Simulation summary

Compound; Space group; Case; Functional; Result
CaAl2Se4; #97; -; DFT (PBEsol); "lowest zone-center optical phonon frequency (negative if imaginary) 58.97 cm^-1; ε∞ (isotropic average) 6.408; orientationally averaged refractive index in the long-wavelength limit 2.531; ne − no 0.208"
Cs2PoBrCl5; #107; (100) in-plane biaxial strain of +1%; DFT (PBEsol); "lowest zone-center optical phonon frequency (negative if imaginary) 23.31 cm^-1; ε∞ (isotropic average) 3.353; orientationally averaged refractive index in the long-wavelength limit 1.831"
Sc3Ag2Zn; #123; -; HSE06 hybrid DFT; lowest zone-center optical phonon frequency (negative if imaginary) 81.55 cm^-1
ZrTa2Ru; #99; -; DFT (PBEsol); "lowest zone-center optical phonon frequency (negative if imaginary) 119.5 cm^-1; basal-plane ρe-ph at room temperature 12.15 μΩ-cm; phonon-limited resistivity along the c axis at room temperature 19.54 μΩ-cm; electron-phonon coupling constant λ 0.428; electronic mean free path at room temperature 6.829 nm"
In3Ga2B2P7; R3m; -; r2SCAN meta-GGA; lowest zone-center optical phonon frequency (negative if imaginary) 39.33 cm^-1
Ni2AuAl; P4/mmm; -; HSE06 hybrid DFT; lowest zone-center optical phonon frequency (negative if imaginary) 125.4 cm^-1
Mn3Pb; P63/mmc; -; r2SCAN meta-GGA; lowest zone-center optical phonon frequency (negative if imaginary) 68.53 cm^-1
MgAlGaSnAs4; I-4; at 3 GPa; MACE-MPA-0 (machine-learned potential); lowest zone-center optical phonon frequency (negative if imaginary) 67.05 cm^-1
MgLa2Y; #99; (001) in-plane biaxial strain of -1.6%; r2SCAN meta-GGA; lowest zone-center optical phonon frequency (negative if imaginary) 63.78 cm^-1
BaPdZn2Ga; #44; 2 GPa; r2SCAN meta-GGA; lowest zone-center optical phonon frequency (negative if imaginary) 40.48 cm^-1
Pb4Hg2Se4TeS; Cm; on the lattice of Cd4Hg2Se4TeS; r2SCAN meta-GGA; lowest zone-center optical phonon frequency (negative if imaginary) -28.19 cm^-1
Ta6BSi2; P-62m; -; MACE-MPA-0 (machine-learned potential); lowest zone-center optical phonon frequency (negative if imaginary) 70.10 cm^-1
Na3CuCl4; #121; -; r2SCAN meta-GGA; "lowest zone-center optical phonon frequency (negative if imaginary) 58.03 cm^-1; ε∞ (isotropic average) 2.423; orientationally averaged refractive index in the long-wavelength limit 1.557"
Hf4Pd; I4/mmm; on the lattice of Ti4Pd; r2SCAN meta-GGA; lowest zone-center optical phonon frequency (negative if imaginary) 91.54 cm^-1
BiS2; #12; -; rVV10; lowest zone-center optical phonon frequency (negative if imaginary) 23.43 cm^-1
MgCdHg2Se4; #121; under uniaxial strain of -0.8% in the [100] direction; r2SCAN meta-GGA; lowest zone-center optical phonon frequency (negative if imaginary) 21.82 cm^-1
Ti2Mo2C3; #139; -; DFT (PBEsol); "lowest zone-center optical phonon frequency (negative if imaginary) 175.3 cm^-1; basal-plane ρe-ph at room temperature 30.10 μΩ-cm; phonon-limited resistivity along the c axis at room temperature 53.31 μΩ-cm; electron-phonon coupling constant λ 0.749; electronic mean free path at room temperature 3.239 nm"
Rb3CuI2; #71; (001) in-plane biaxial strain of +1.5%; DFT (PBEsol); lowest zone-center optical phonon frequency (negative if imaginary) 34.06 cm^-1
HfSnO4; #119; (110) in-plane biaxial strain of +0.8%; r2SCAN meta-GGA; "lowest zone-center optical phonon frequency (negative if imaginary) 130.8 cm^-1; κl,avg (300 K) 21.30 W m-1 K-1; κL (⊥ c, 300 K) 25.75 W m-1 K-1; κL along the c axis at room temperature 12.42 W m-1 K-1; mean κ_lat of the monoisotopic crystal at room temperature 21.58 W m-1 K-1"
ZnPbF6; #148; uniaxial strain ∥ [1-100]: +3%, transverse dimensions constant; MACE-MPA-0 (machine-learned potential); lowest zone-center optical phonon frequency (negative if imaginary) 93.53 cm^-1
MgCdZnWO6; #146; -; DFT (PBEsol); "lowest zone-center optical phonon frequency (negative if imaginary) 53.91 cm^-1; ε∞ (isotropic average) 5.223; orientationally averaged refractive index in the long-wavelength limit 2.285; ne − no -0.054"
B1 InP; -; +1% (110) biaxial strain, out-of-plane dimension fixed; r2SCAN meta-GGA; lowest zone-center optical phonon frequency (negative if imaginary) 136.4 cm^-1
HgBe3S3Se; #160; under uniaxial strain of +2% in the [11-20] direction; DFT (PBEsol); "lowest zone-center optical phonon frequency (negative if imaginary) 36.27 cm^-1; ε∞ (isotropic average) 6.572; orientationally averaged refractive index in the long-wavelength limit 2.564"
PtAu2Zn3; #123; -; DFT-LDA; lowest zone-center optical phonon frequency (negative if imaginary) 58.63 cm^-1